{"compound": "PuSbTe (100)", "space_group": "P4/nmm, tetragonal", "system": "film 4.3 angstroms in thickness", "method": "PBEsol", "work function [eV]": 4.89}